Simulation summary

harmonic transition-state theory on optB88-vdW//rev-vdW-DF2 gives the reaction WOCl4* + SiH3* → WOCl3* + SiH3Cl* on Si-terminated tetragonal WSi2(112) (remark: the same calculation in rev-vdW-DF2 missed its lab check on barriers; the surface itself rearranges; further bonds break past the saddle) a log10 of the reverse rate constant in s⁻¹ at 300 °C, per site at unit coverages of 3.1. r²SCAN predicts that a substitutional Si atom (SiGe) in Ge (minimum-energy configuration at every charge state) has a relaxation volume of the defect with charge 0 of -3.3 Å³, a dE_f/dε for biaxial strain in the (001) plane, tension positive, q = 0 of 19 meV/% and a formation energy change per unit tensile strain under [110] uniaxial stress, defect charge 0 of 9 meV/%. HSE06 gives a substitutional P impurity at the N site (PN) in β-Si3N4 (P63/m) (6h N site, charge +1, 1 unpaired electron) (remark: its small supercell probably lowers the symmetry) a smallest eigenvalue of the on-site force-constant matrix of P of 2.2 eV/Å², an intermediate principal on-site spring constant k_mid of phosphorus of 29.5 eV/Å² and an on-site IFC of P (stiffest axis) of 34.0 eV/Å². rev-vdW-DF2 predicts that CH3C(CH2)CH2 adsorbed on Al-terminated RuAl(100) precovered with 1.9 tmm per nm² (1.07 nm² cell, tmm: trimethylenemethane) (remark: this method missed its lab check on clean surfaces) has a formation energy relative to CH4(g) and H2(g) of 2.44 eV and a coverage-induced change in adsorption energy from the clean surface (positive if weaker) of 0.00 eV. r2SCAN+rVV10 predicts that the reaction H2 → H* + H* (on the surface's metal atoms) on Ru(0001)-(2×2)-O (0.25 ML, hcp sites) (slab cell with a surface area of 1.01 nm²) (remark: this method missed its lab check on barriers) has an activation barrier from the adsorbed state of 0.09 eV and an E_TS − E(separated reactants) of -0.61 eV. HSE06 on r2SCAN geometries predicts that an O atom (bonded to 1 In, 2 Ga and 1 Zn; 3.43 Å from the defect) at interstitial H (charge +1; as a hydroxyl; nearest metals Ga at 2.4 Å, Ga at 2.5 Å, Ga at 2.5 Å, Ga at 2.7 Å and In at 3.2 Å) in amorphous mixed oxide of indium, gallium and zinc in the atomic proportions 1:3:2 (remark: such values missed their lab check; a learned potential made the glass; the sign means little, as η is near 1) has a C_Q (e²qQ/h) of ¹⁷O of -3.46 MHz. transition-state theory on rev-vdW-DF2//r2SCAN+rVV10 predicts that the reaction Ru(tmm)(CO)3 → Ru(tmm)(CO)2* + CO (Ru(tmm)(CO)3 = tricarbonyl(trimethylenemethane)ruthenium) at a full inhibitor layer of bis(dimethylamino)dimethylsilane (bound by SiMe2(NMe2)2 + H* → SiC4H12N* + C2H7N; 2.3 per nm²), less one molecule per cell, on hydroxylated (-111) surface of monoclinic ZrO2, with 4.5 bridging OH groups per nm² (in-plane cell area 1.33 nm², pressure of the gas 10 Pa) (remark: not checked against measurements; an unconfirmed saddle; with estimated vibrations) has an Arrhenius E_a of the reaction from the adsorbed state at 250 °C of 1.61 eV, a log10 k_fwd (k_fwd in s⁻¹, adsorbed reactant) at 250 °C of -2.5, a lg(k_rev/s⁻¹), T = 250 °C of 9.2 and a base-10 logarithm of the reactive sticking coefficient, 250 °C of -12.5. transition-state theory on r2SCAN+rVV10 gives one triplet O2 molecule in amorphous SiO2 with one OH group to six Si (modelled as Si36O75H6) (remark: not checked against measurements; the glass is a bond-switching model; the search can miss sites where the gas takes an electron or reacts; uncertain by an order of magnitude or more; a real film may be far more permeable) a common logarithm of the infinite-dilution permeability in mol m⁻¹ s⁻¹ Pa⁻¹ at T = 25 °C (median of 5 supercells) of -26.8, a common logarithm of the infinite-dilution permeability in mol m⁻¹ s⁻¹ Pa⁻¹ at T = 200 °C (median of 5 supercells) of -22.3 and a common logarithm of the infinite-dilution permeability in mol m⁻¹ s⁻¹ Pa⁻¹ at T = 400 °C (median of 5 supercells) of -19.9. ωB97M-V without VV10//ωB97X-D3(BJ) gives gaseous GaH2(NMe2) (name: (dimethylamido)dihydridogallium) a molecular dipole moment of 0.65 D. r²SCAN predicts that an O atom (bonded to 3 In; 3.89 Å from the defect) at interstitial H (charge -1; as a hydroxyl; nearest metals Ga at 2.4 Å, In at 2.5 Å, Zn at 2.7 Å, In at 2.9 Å and In at 3.0 Å) in amorphous InGaZnO4 of low density (4.75 g/cm³) (remark: such values missed their lab check; a learned potential made the glass; metals trap two of the electrons, and in HSE06 such forms are almost never as stable as charge +1) has a C_Q (e²qQ/h) of ¹⁷O of 4.40 MHz and a quadrupole asymmetry parameter η of 0.50. HSE06 predicts that a H–H defect pair (H(i)–H(i)) in fluorite CaF2 (minimum-energy configuration at every charge state) (remark: the pair may not be bound; not checked against measurements) has a transition level (2+/0) above E_v of 4.01 eV. ωB97M-V//ωB97X-D3(BJ) gives the gas-phase dissociation Si(CH2SiMe3)F3⁺ → Si(CH2SiMe3)F2 + F⁺ (remark: not checked against measurements) a D(0 K) of 14.86 eV. r2SCAN+rVV10 gives Ca-doped polar orthorhombic HfO2 (Pca2₁) with Ca on 3.12% of cation sites and charge-compensating vacancies on 1.56% of O sites ((111)-oriented film at -3% epitaxial strain, biaxial, one Hf31CaO63 special quasirandom structure, uniform switching through the t-phase) (remark: the tetragonal structure is no minimum here, so the path may pass by others) a volume per cation site (TS) of 32.76 Å³ and a theoretical band gap (at the transition state) of 4.20 eV. HSE06-D3(BJ)//r2SCAN+rVV10 predicts that the reaction SiMe2(NMe2)2 → SiMe2(NMe2)* + NMe2* (with further changes of bonds; SiMe2(NMe2)2 = bis(dimethylamino)dimethylsilane) on Cu2O(100) with 5.6 bridging OH/nm² (model of native copper oxide) (slab cell with a surface area of 1.43 nm²) (remark: not checked against measurements; other bonds change too) has a ΔE, separated reactants → adsorbed products of -1.70 eV. optB88-vdW//rev-vdW-DF2 predicts that the reaction cyclo[CCCHCHCH]* → CCHCHCHC* on Si/Ti-terminated C54-TiSi2(131) (axes a < b < c) (remark: the same calculation in rev-vdW-DF2 missed its lab check) has an intrinsic activation energy of the surface step, from the adsorbed reactant of 1.56 eV. scalar-relativistic Hartree-Fock gives an isolated neutral Ni–Se atom pair (lowest electronic state found, relative to the separated-atom limit) (remark: not checked against measurements) an interatomic potential at 1.2 Å of 40.48 eV, an interatomic potential at 1.3 Å of 26.08 eV, an interatomic potential at 1.4 Å of 16.84 eV, an interatomic potential at 1.5 Å of 10.80 eV, an interatomic potential at 1.6 Å of 6.790 eV and an interatomic potential at 1.8 Å of 2.249 eV.